Computed values

| Formula | Symmetry | Functional | Volume [Å3/atom] |
|---|---|---|---|
| BaZrN2 | I-42d | DFT-PBEsol | 19 |